Relaxed structures from a DFT study of interstitial O near the interface of monoclinic HfO2(001) on amorphous SiO2

They can include metastable forms and reference structures, such as a clean host or a free molecule. Learned potentials proposed many of the starting structures, and made any amorphous part.

A periodic cell (Hf50O179Si39, charge -2), relaxed in HSE06:
268
Lattice="11.4649 0 0 0.1224 11.5557 0 0 0 26.6217" pbc="T T T"
O 7.627 0.517 0.047
O 10.598 1.791 0.065
O 0.554 4.066 0.068
O 2.925 8.64 0.096
O 7.991 8.867 0.139
O 1.219 6.725 0.22
O 3.555 11.325 0.181
O 6.26 4.185 0.411
O 2.82 2.305 0.537
O 0.631 9.295 0.523
O 9.639 5.261 0.553
O 5.496 7.027 0.759
Hf 6.053 11.506 0.8
Hf 3.6 6.795 0.984
Hf 10.045 8.986 1.006
Hf 9.145 0.701 1.22
Hf 0.831 2.224 1.25
Hf 7.831 4.404 1.412
Hf 4.795 3.213 1.484
Hf 0.161 5.582 1.604
Hf 2.483 10.117 1.569
Hf 6.841 7.997 1.723
O 1.232 0.309 1.788
O 8.396 2.539 1.845
O 3.669 4.919 1.801
O 5.858 9.711 1.907
O 10.664 7.346 2.022
O 5.437 1.427 2.379
O 10.154 10.727 2.369
O 7.599 0.093 2.544
O 7.757 6.14 2.519
O 0.932 3.785 2.553
O 3.305 8.337 2.577
O 10.86 1.76 2.725
O 8.656 8.669 2.718
O 1.688 6.269 2.841
O 6.377 3.891 2.923
O 3.84 10.927 2.892
O 10.36 5.133 3.23
O 3.548 2.855 3.261
O 1.261 9.735 3.27
O 5.909 7.561 3.521
Hf 7.349 1.937 3.645
Hf 0.309 11.553 3.649
Hf 2.612 4.614 3.725
Hf 9.488 6.981 3.729
Hf 4.845 9.33 3.779
Hf 3.975 1.046 4.068
Hf 1.757 7.945 4.136
Hf 8.604 10.379 4.111
Hf 10.818 3.346 4.157
Hf 6.325 5.609 4.211
O 1.934 0.791 4.425
O 8.785 3.29 4.417
O 4.312 5.391 4.499
O 6.622 10.066 4.496
O 8.757 0.804 4.566
O 11.229 7.549 4.58
O 10.584 10.461 5.027
O 5.895 1.291 5.062
O 1.291 3.649 5.116
O 8.207 5.955 5.152
O 3.631 8.239 5.179
O 11.177 1.478 5.325
O 2.057 6.073 5.433
O 8.93 8.35 5.354
O 4.356 10.702 5.401
O 6.54 3.885 5.524
O 3.597 2.046 5.923
O 1.355 8.96 5.938
O 10.488 4.363 5.985
O 5.937 6.564 6.08
Hf 1.57 1.747 6.278
Hf 8.444 4.092 6.328
Hf 10.81 8.672 6.317
O 8.266 10.802 6.263
Hf 3.92 6.359 6.381
Hf 6.258 10.919 6.366
Hf 9.751 0.445 6.549
Hf 5.316 2.761 6.724
Hf 0.746 5.087 6.788
Hf 7.672 7.356 6.784
Hf 3.081 9.656 6.753
O 8.852 2.231 7.067
O 6.527 9.012 7.093
O 2.12 11.454 7.053
O 4.319 4.531 7.168
O 11.275 6.872 7.242
O 10.851 10.318 7.626
O 6.188 1.045 7.689
O 1.633 3.38 7.729
O 8.545 5.669 7.796
O 3.951 7.956 7.799
O 0.079 1.333 7.925
O 9.314 8.22 8.029
O 4.753 10.523 7.979
O 6.995 3.635 8.052
O 2.414 5.929 8.062
O 1.971 9.319 8.527
O 8.877 0.173 8.551
O 4.261 2.437 8.566
O 11.132 4.729 8.641
O 6.651 7.033 8.737
Hf 1.022 11.14 8.829
Hf 7.883 1.886 8.902
Hf 3.287 4.209 8.971
Hf 10.199 6.533 9.05
Hf 5.625 8.781 8.956
Hf 4.668 0.604 9.293
Hf 0.135 2.901 9.35
Hf 9.349 9.897 9.286
Hf 7.074 5.202 9.447
Hf 2.449 7.569 9.443
O 2.666 0.264 9.676
O 7.357 9.597 9.675
O 9.607 2.505 9.849
O 5.064 4.897 9.885
O 0.495 7.121 9.926
O 11.214 10.133 10.193
O 6.558 0.85 10.27
O 1.989 3.169 10.323
O 8.924 5.399 10.438
O 4.378 7.727 10.417
O 0.417 0.999 10.537
O 5.109 10.219 10.538
O 7.311 3.294 10.569
O 2.791 5.59 10.65
O 9.662 7.902 10.745
O 4.289 1.614 11.097
O 2.073 8.846 11.124
O 8.937 10.955 11.13
O 11.227 3.875 11.272
Hf 2.284 1.205 11.509
Hf 9.196 3.637 11.586
Hf 4.675 5.926 11.625
O 6.675 6.114 11.56
Hf 7.033 10.456 11.578
Hf 11.545 8.254 11.697
Hf 6.104 2.2 11.802
Hf 10.721 11.522 11.808
Hf 3.81 9.471 11.908
Hf 1.528 4.581 12.027
Hf 8.395 7.024 12.349
O 7.488 8.745 12.336
O 3.001 11.154 12.376
O 4.977 3.846 12.511
O 1.427 6.878 12.576
O 10.994 9.844 12.719
O 9.607 1.64 12.793
O 7.175 0.663 12.889
O 2.508 2.879 12.862
O 3.964 7.728 13.028
O 0.652 0.652 13.147
O 7.585 3.066 13.068
O 9.321 4.94 13.107
O 5.441 10.493 13.098
O 10.463 7.069 13.184
O 3.258 5.396 13.281
Si 3.964 3.087 13.546
O 4.751 1.588 13.631
Si 8.223 1.695 13.64
Si 2.679 6.884 13.588
O 0.455 4.781 13.668
Si 10.566 5.581 13.933
Si 5.012 0.037 14.236
O 1.575 9.815 14.275
O 8.069 6.955 14.365
Si 0.797 11.275 14.449
O 3.866 3.509 15.063
O 2.265 7.394 15.076
O 3.915 11.023 15.094
O 10.768 11.02 15.081
O 8.182 1.66 15.27
O 6.11 0.235 15.4
O 10.386 5.366 15.541
Si 1.583 8.789 15.537
O 8.936 9.127 15.611
O 1.496 0.402 15.699
Si 8.22 7.662 15.775
O 11.503 8.636 15.964
Si 10.34 9.776 16.03
Si 6.875 1.372 16.228
Si 2.87 11.115 16.296
O 5.984 2.727 16.441
O 6.764 7.846 16.437
Si 4.592 3.572 16.483
O 2.415 9.593 16.687
O 4.769 5.146 16.783
O 9.026 6.887 16.988
Si 10.247 5.838 17.069
O 3.525 2.96 17.521
O 10.262 10.323 17.535
O 3.375 0.312 17.57
O 0.152 6.546 17.561
O 7.202 0.771 17.696
O 4.569 7.702 17.667
Si 6.079 8.31 17.8
Si 4.199 6.14 17.93
O 6.315 9.895 17.901
O 2.62 5.983 18.124
O 10.019 4.676 18.225
Si 3.073 1.683 18.379
O 1.503 1.719 18.722
Si 7.038 11.084 18.723
Si 1.2 6.37 18.764
Si 10.076 10.592 19.097
O 6.644 7.688 19.2
O 4.971 5.654 19.259
O 8.476 10.694 19.379
O 10.738 0.392 19.473
O 1.335 7.737 19.593
O 3.989 1.722 19.691
Si 10.711 4.39 19.695
O 0.651 5.198 19.729
Si 0.391 1.477 19.877
O 5.971 11.404 19.888
O 11.032 2.848 20.014
O 10.764 9.402 19.96
Si 6.132 6.424 20.066
O 7.375 5.447 20.319
O 1.837 10.135 20.447
Si 0.755 8.919 20.501
Si 4.835 0.8 20.703
O 9.789 4.88 20.928
O 1.195 0.997 21.219
O 5.838 1.734 21.535
O 5.452 6.822 21.485
Si 8.323 5.032 21.562
Si 2.214 11.232 21.596
O 3.815 11.55 21.556
O 5.241 4.204 22.001
O 0.629 8.441 22.041
O 7.761 3.607 22.151
Si 6.262 3.013 22.409
Si 5.042 5.705 22.589
O 8.286 6.228 22.668
O 1.746 10.58 23.016
O 3.555 5.83 23.129
Si 0.794 9.29 23.415
O 6.107 2.491 23.932
O 6.026 5.847 23.853
O 10.803 9.747 23.899
Si 7.413 6.63 24.004
O 10.256 0.637 24.305
O 7.11 8.178 24.29
O 11.352 2.929 24.406
O 1.737 4.689 24.387
O 8.341 10.356 24.453
O 3.634 1.409 24.649
Si 3.248 5.173 24.596
O 1.381 8.389 24.609
O 10.713 5.429 24.779
Si 9.86 10.72 24.767
O 4.187 3.892 24.928
Si 4.874 2.439 24.966
Si 0.368 4.32 25.086
Si 11.223 1.547 25.19
O 8.183 6.019 25.275
Si 7.311 9.434 25.328
O 1.244 1.003 25.653
O 3.49 6.217 25.734
Si 9.7 6.166 25.803
O 6.019 10.234 25.791
Si 2.868 1.067 26.049
O 10.169 7.668 26.035
Si 1.431 8.207 26.22
O 5.276 1.89 26.445
O 10.042 10.701 26.378

A periodic cell (Hf50O179Si39, charge -2), relaxed in HSE06:
268
Lattice="11.4649 0 0 0.1224 11.5557 0 0 0 26.6217" pbc="T T T"
O 0.539 4.062 0.048
O 10.537 1.802 0.091
O 2.893 8.615 0.104
O 7.95 8.813 0.103
O 3.487 11.299 0.086
O 1.175 6.719 0.178
O 6.177 4.136 0.281
O 2.796 2.275 0.485
O 9.661 5.285 0.508
O 0.607 9.3 0.503
O 7.481 0.228 0.623
Hf 5.708 11.391 0.725
O 5.437 6.986 0.839
Hf 3.523 6.758 1.015
Hf 10.017 9.011 0.972
Hf 0.812 2.215 1.225
Hf 7.774 4.475 1.23
Hf 9.145 0.788 1.406
Hf 4.759 3.172 1.393
Hf 0.15 5.575 1.584
Hf 2.453 10.08 1.573
O 3.623 4.849 1.732
Hf 6.837 7.972 1.701
O 1.239 0.305 1.763
O 8.344 2.681 1.776
O 5.886 9.714 1.898
O 10.649 7.342 1.974
O 5.508 1.421 2.345
O 7.769 6.148 2.434
O 10.152 10.683 2.356
O 0.934 3.763 2.531
O 3.333 8.349 2.585
O 10.853 1.733 2.722
O 8.647 8.663 2.704
O 6.317 3.989 2.793
O 1.739 6.265 2.77
O 3.906 10.946 2.781
O 3.585 2.829 3.227
O 10.368 5.121 3.216
O 8.203 0.576 3.282
O 1.279 9.727 3.251
O 5.976 7.594 3.552
Hf 0.374 11.549 3.649
Hf 7.162 2.279 3.699
Hf 2.643 4.588 3.693
Hf 9.523 6.974 3.705
Hf 4.907 9.356 3.814
Hf 4.013 1.019 4.066
Hf 1.811 7.923 4.143
Hf 8.693 10.306 4.094
Hf 10.885 3.347 4.157
Hf 6.324 5.647 4.161
O 1.964 0.774 4.405
O 4.325 5.407 4.423
O 6.703 10.113 4.435
O 8.883 3.054 4.469
O 11.255 7.559 4.536
O 5.887 1.335 5.026
O 10.581 10.559 4.984
O 1.332 3.641 5.087
O 8.245 5.938 5.07
O 3.684 8.234 5.166
O 11.188 1.482 5.315
O 6.634 3.757 5.344
O 8.977 8.395 5.35
O 2.088 6.077 5.392
O 4.41 10.729 5.361
O 3.609 2.04 5.896
O 10.52 4.386 5.936
O 1.395 8.958 5.89
O 8.351 11.271 5.946
O 5.986 6.36 6.061
Hf 1.62 1.731 6.294
Hf 8.496 4.068 6.325
Hf 10.879 8.647 6.333
Hf 3.954 6.365 6.385
Hf 6.398 10.864 6.438
Hf 9.953 0.452 6.712
Hf 5.33 2.743 6.706
Hf 7.673 7.331 6.716
O 6.328 8.826 6.718
Hf 0.786 5.088 6.786
Hf 3.15 9.66 6.76
O 2.137 11.441 7.03
O 8.964 2.261 7.092
O 4.333 4.512 7.117
O 11.309 6.876 7.217
O 10.955 10.313 7.52
O 6.204 1.097 7.645
O 1.661 3.374 7.699
O 8.589 5.651 7.721
O 3.984 7.934 7.794
O 0.146 1.328 7.923
O 4.705 10.523 7.948
O 7.021 3.649 7.959
O 2.445 5.917 8.019
O 9.315 8.21 8.037
O 7.253 10.281 8.319
O 4.276 2.432 8.537
O 1.982 9.296 8.479
O 9.081 0.245 8.598
O 11.169 4.734 8.602
O 6.69 7.04 8.606
Hf 7.915 1.881 8.888
Hf 5.82 8.878 8.899
Hf 1.025 11.079 8.857
Hf 3.328 4.205 8.956
Hf 10.225 6.544 9.064
Hf 4.719 0.579 9.285
Hf 8.997 9.869 9.329
Hf 0.156 2.915 9.354
Hf 7.116 5.215 9.366
Hf 2.511 7.571 9.423
O 2.689 0.226 9.678
O 5.109 4.947 9.835
O 9.636 2.514 9.857
O 0.529 7.131 9.889
O 11.091 10.139 10.107
O 6.586 0.914 10.225
O 2.013 3.184 10.293
O 8.948 5.342 10.308
O 7.371 8.968 10.311
O 4.41 7.777 10.403
O 0.44 0.994 10.507
O 7.319 3.331 10.513
O 5.193 10.279 10.54
O 2.829 5.604 10.605
O 9.711 7.785 10.829
O 4.299 1.625 11.064
O 2.068 8.901 11.058
O 8.829 10.966 11.126
O 11.256 3.9 11.246
Hf 2.296 1.209 11.489
Hf 9.198 3.675 11.551
Hf 4.726 5.986 11.579
O 6.718 6.223 11.586
Hf 11.549 8.265 11.673
Hf 10.677 11.526 11.711
Hf 6.118 2.206 11.757
Hf 3.806 9.509 11.835
Hf 7.051 10.319 11.814
Hf 1.551 4.615 12.001
O 3.014 11.18 12.381
O 4.998 3.872 12.45
O 1.454 6.896 12.513
Hf 8.404 7.115 12.476
O 10.995 9.879 12.653
O 9.596 1.64 12.754
O 2.523 2.91 12.833
O 7.147 0.687 12.902
O 7.748 8.895 12.894
O 7.612 3.097 13.017
O 9.376 5.019 13.034
O 3.961 7.797 12.996
O 0.605 0.629 13.098
O 3.301 5.441 13.23
O 5.396 10.477 13.158
O 10.501 7.149 13.301
Si 3.988 3.131 13.499
Si 2.697 6.917 13.541
O 4.759 1.625 13.596
Si 8.222 1.718 13.61
O 0.487 4.828 13.648
Si 10.594 5.619 13.941
Si 4.97 0.085 14.236
O 1.534 9.781 14.229
Si 0.708 11.222 14.38
O 8.077 6.79 14.471
O 3.909 3.571 15.015
O 2.261 7.383 15.038
O 10.682 10.935 15.015
O 3.835 11.16 15.079
O 8.164 1.694 15.243
O 6.073 0.263 15.4
O 10.399 5.321 15.541
Si 1.573 8.773 15.503
O 1.358 0.348 15.676
O 8.922 9.019 15.7
Si 8.207 7.558 15.848
O 11.511 8.613 15.984
Si 10.319 9.723 16.026
Si 6.865 1.397 16.204
Si 2.777 11.135 16.266
O 5.978 2.749 16.444
Si 4.585 3.592 16.459
O 6.745 7.766 16.491
O 2.424 9.582 16.633
O 4.759 5.155 16.81
Si 10.247 5.761 17.078
O 9 6.776 17.062
O 3.49 2.954 17.456
O 10.273 10.338 17.511
O 3.247 0.311 17.57
O 0.137 6.497 17.575
O 7.207 0.782 17.666
O 4.537 7.716 17.694
Si 6.053 8.314 17.814
Si 4.182 6.15 17.949
O 6.315 9.898 17.856
O 2.607 5.972 18.149
O 10.041 4.588 18.228
Si 3.019 1.708 18.345
O 1.459 1.802 18.727
Si 7.034 11.091 18.678
Si 1.181 6.341 18.78
Si 10.067 10.596 19.068
O 6.602 7.739 19.243
O 4.952 5.679 19.288
O 8.466 10.699 19.349
O 10.734 0.389 19.461
O 3.957 1.728 19.645
O 1.296 7.708 19.611
Si 10.705 4.36 19.715
O 0.647 5.164 19.752
O 5.954 11.408 19.836
Si 0.371 1.48 19.882
O 10.742 9.403 19.941
O 10.993 2.828 20.1
Si 6.11 6.457 20.087
O 7.356 5.479 20.328
O 1.824 10.111 20.438
Si 0.723 8.912 20.491
Si 4.813 0.802 20.641
O 9.77 4.891 20.924
O 1.194 0.981 21.204
O 5.814 1.747 21.47
O 5.444 6.838 21.52
O 3.812 11.543 21.514
Si 8.306 5.031 21.553
Si 2.212 11.218 21.569
O 5.208 4.211 21.994
O 0.576 8.46 22.041
O 7.731 3.605 22.13
Si 6.23 3.01 22.363
Si 5.025 5.707 22.599
O 8.284 6.203 22.688
O 1.748 10.582 23.002
O 3.54 5.843 23.145
Si 0.769 9.315 23.402
O 6.059 2.454 23.878
O 6.013 5.82 23.868
O 10.792 9.802 23.907
Si 7.397 6.607 24.003
O 10.152 0.678 24.314
O 7.105 8.163 24.259
O 11.271 2.95 24.411
O 1.717 4.666 24.368
O 8.297 10.381 24.476
O 3.554 1.401 24.579
Si 3.223 5.163 24.595
O 1.361 8.408 24.593
O 10.713 5.463 24.742
Si 9.823 10.742 24.781
Si 4.82 2.409 24.9
O 4.15 3.866 24.901
Si 0.341 4.331 25.068
Si 11.129 1.572 25.199
O 8.165 6.018 25.298
Si 7.285 9.408 25.308
O 1.16 1.016 25.634
O 5.963 10.198 25.72
O 3.467 6.186 25.753
Si 9.709 6.203 25.769
Si 2.788 1.059 25.974
O 10.158 7.712 25.976
Si 1.397 8.207 26.197
O 5.234 1.813 26.361
O 9.996 10.734 26.386

A periodic cell (Hf50O179Si39, charge +1, net moment 1 μB), relaxed in HSE06:
268
Lattice="11.4649 0 0 0.1224 11.5557 0 0 0 26.6217" pbc="T T T"
O 10.502 1.836 0.102
O 0.535 4.081 0.053
O 2.889 8.645 0.095
O 7.951 8.842 0.113
O 3.46 11.326 0.098
O 1.195 6.737 0.218
O 6.154 4.154 0.316
O 2.789 2.299 0.521
O 9.64 5.297 0.531
O 0.599 9.306 0.51
O 7.458 0.277 0.594
Hf 5.696 11.407 0.661
O 5.477 7.018 0.763
Hf 3.567 6.788 0.936
Hf 10.011 9.015 0.966
Hf 0.789 2.232 1.217
Hf 7.759 4.495 1.246
Hf 9.127 0.791 1.385
Hf 4.722 3.196 1.386
Hf 0.139 5.585 1.579
Hf 2.413 10.1 1.551
Hf 6.834 8.004 1.682
O 1.199 0.313 1.784
O 8.314 2.694 1.818
O 3.622 4.915 1.77
O 5.864 9.741 1.896
O 10.637 7.352 2.01
O 5.473 1.459 2.372
O 10.131 10.698 2.397
O 0.916 3.776 2.543
O 7.752 6.169 2.478
O 3.295 8.358 2.579
O 10.827 1.746 2.739
O 8.629 8.669 2.731
O 6.31 4.025 2.832
O 1.669 6.271 2.84
O 3.856 10.964 2.789
O 8.128 0.552 3.247
O 3.544 2.86 3.231
O 10.331 5.111 3.233
O 1.252 9.735 3.273
O 5.898 7.587 3.501
Hf 0.337 11.55 3.647
Hf 7.149 2.288 3.668
Hf 2.626 4.624 3.694
Hf 9.512 6.965 3.701
Hf 4.847 9.358 3.749
Hf 3.96 1.057 4.023
Hf 10.869 3.348 4.149
Hf 1.78 7.935 4.132
Hf 8.671 10.318 4.082
Hf 6.32 5.69 4.17
O 1.935 0.795 4.413
O 8.864 3.009 4.515
O 4.333 5.392 4.496
O 6.665 10.049 4.465
O 11.235 7.558 4.571
O 5.862 1.313 5.048
O 10.541 10.538 5.045
O 1.309 3.636 5.104
O 8.241 5.894 5.13
O 3.661 8.253 5.18
O 11.154 1.454 5.344
O 4.372 10.736 5.348
O 6.61 3.769 5.39
O 2.081 6.074 5.429
O 8.954 8.356 5.408
O 3.597 2.048 5.907
O 1.373 8.964 5.925
O 8.289 11.388 5.865
O 10.505 4.362 5.965
O 5.988 6.595 6.057
Hf 1.596 1.732 6.283
Hf 8.496 4.001 6.34
Hf 10.872 8.612 6.344
Hf 6.286 11.071 6.256
Hf 3.94 6.368 6.378
Hf 9.911 0.405 6.71
Hf 5.306 2.78 6.725
Hf 0.78 5.056 6.783
Hf 7.791 7.208 6.773
Hf 3.123 9.663 6.754
O 6.563 8.975 6.96
O 2.125 11.437 7.048
O 8.979 2.217 7.165
O 4.373 4.552 7.163
O 11.313 6.842 7.246
O 10.858 10.262 7.637
O 6.189 1.094 7.678
O 1.652 3.351 7.718
O 8.604 5.593 7.788
O 4.018 7.949 7.806
O 7.239 9.93 7.82
O 4.753 10.504 7.935
O 0.103 1.28 7.955
O 7.018 3.62 8.003
O 2.446 5.92 8.05
O 9.347 8.138 8.079
O 4.256 2.436 8.544
O 1.998 9.287 8.511
O 8.838 0.078 8.562
O 11.167 4.694 8.631
O 6.689 7.022 8.661
Hf 7.906 1.862 8.909
Hf 1.063 11.091 8.871
Hf 3.314 4.209 8.98
Hf 5.666 8.783 8.978
Hf 10.262 6.488 9.087
Hf 4.674 0.595 9.276
Hf 0.165 2.877 9.373
Hf 7.088 5.193 9.446
Hf 9.305 9.804 9.374
Hf 2.495 7.551 9.454
O 2.692 0.24 9.675
O 9.638 2.434 9.881
O 5.095 4.884 9.878
O 0.542 7.099 9.939
O 7.42 9.201 10.128
O 11.185 10.112 10.178
O 6.583 0.795 10.28
O 2.016 3.172 10.315
O 8.952 5.376 10.441
O 4.441 7.754 10.406
O 0.456 0.964 10.545
O 7.338 3.264 10.534
O 5.152 10.25 10.514
O 2.846 5.598 10.649
O 9.719 7.847 10.795
O 4.32 1.618 11.067
O 2.113 8.842 11.117
O 8.928 10.96 11.151
O 11.253 3.859 11.262
Hf 2.312 1.194 11.533
O 6.718 6.085 11.517
Hf 9.231 3.584 11.592
Hf 4.709 5.91 11.65
Hf 7.004 10.561 11.626
Hf 0.129 8.231 11.738
Hf 6.116 2.22 11.807
Hf 10.734 11.52 11.823
Hf 3.85 9.457 11.905
Hf 1.561 4.579 12.036
Hf 8.494 6.886 12.325
O 7.481 8.705 12.33
O 3.066 11.145 12.365
O 5.002 3.851 12.513
O 1.475 6.852 12.578
O 11.001 9.828 12.698
O 9.627 1.656 12.806
O 2.54 2.878 12.847
O 7.196 0.706 12.905
O 7.619 3.094 13.047
O 4.006 7.7 13.003
O 0.695 0.633 13.122
O 9.351 4.96 13.083
O 5.492 10.493 13.12
O 10.518 7.045 13.21
O 3.292 5.38 13.288
O 4.771 1.589 13.607
Si 3.984 3.092 13.565
Si 2.721 6.872 13.606
Si 8.246 1.734 13.672
O 0.479 4.739 13.66
Si 10.611 5.555 13.957
Si 5.035 0.052 14.263
O 8.044 7.03 14.276
O 1.598 9.814 14.255
Si 0.834 11.281 14.454
O 10.793 11.034 15.048
O 3.872 3.495 15.075
O 2.295 7.407 15.07
O 3.935 11.021 15.088
O 8.194 1.706 15.288
O 6.143 0.267 15.398
O 10.399 5.333 15.54
Si 1.602 8.802 15.538
O 8.958 9.143 15.53
O 1.532 0.416 15.685
Si 8.218 7.698 15.728
O 11.519 8.655 15.945
Si 10.349 9.791 16.006
Si 6.885 1.405 16.258
Si 2.897 11.127 16.307
O 5.991 2.755 16.442
O 6.766 7.878 16.384
Si 4.593 3.591 16.506
O 2.431 9.607 16.681
O 4.758 5.171 16.763
O 9.026 6.894 16.906
Si 10.242 5.844 17.067
O 3.528 2.982 17.538
O 10.223 10.332 17.501
O 3.409 0.337 17.56
O 0.139 6.565 17.553
O 4.579 7.719 17.637
O 7.197 0.79 17.713
Si 6.089 8.32 17.77
Si 4.193 6.164 17.919
O 6.329 9.904 17.869
O 2.613 6.017 18.104
O 9.992 4.696 18.219
Si 3.072 1.697 18.385
O 1.498 1.707 18.698
Si 7.029 11.085 18.724
Si 1.191 6.376 18.759
Si 10.06 10.593 19.075
O 4.968 5.671 19.244
O 6.665 7.68 19.156
O 10.736 0.382 19.443
O 8.465 10.697 19.376
O 1.317 7.723 19.618
O 3.973 1.724 19.703
Si 10.704 4.385 19.68
O 0.648 5.183 19.7
Si 0.38 1.473 19.851
O 10.745 9.391 19.917
O 5.941 11.381 19.875
O 11.015 2.84 19.979
Si 6.142 6.432 20.04
O 7.377 5.448 20.314
Si 0.723 8.921 20.495
O 1.815 10.127 20.456
Si 4.816 0.782 20.696
O 9.793 4.867 20.926
O 1.178 1.002 21.202
O 5.834 1.712 21.52
Si 8.325 5.011 21.547
O 5.468 6.828 21.468
Si 2.192 11.239 21.587
O 3.796 11.545 21.562
O 5.231 4.2 21.984
O 0.549 8.477 22.047
O 7.751 3.591 22.141
Si 6.25 3.002 22.37
Si 5.038 5.707 22.554
O 8.295 6.186 22.685
O 1.71 10.607 23.022
O 3.547 5.828 23.099
Si 0.75 9.326 23.406
O 6 5.846 23.847
O 6.063 2.481 23.903
Si 7.399 6.603 23.983
O 10.781 9.797 23.96
O 10.149 0.691 24.332
O 7.134 8.166 24.255
O 11.254 2.977 24.415
O 1.713 4.686 24.365
O 8.287 10.413 24.5
O 3.535 1.431 24.591
Si 3.225 5.176 24.552
O 1.345 8.404 24.595
O 10.712 5.489 24.762
Si 9.816 10.76 24.799
Si 4.811 2.433 24.897
O 4.14 3.889 24.936
Si 0.339 4.353 25.063
Si 11.106 1.608 25.205
O 8.148 6.021 25.304
Si 7.287 9.409 25.292
O 1.139 1.079 25.691
O 3.462 6.219 25.706
O 5.953 10.185 25.719
Si 9.686 6.203 25.776
Si 2.776 1.097 25.983
O 10.149 7.707 26.019
Si 1.392 8.214 26.19
O 5.209 1.83 26.371
O 9.978 10.761 26.42
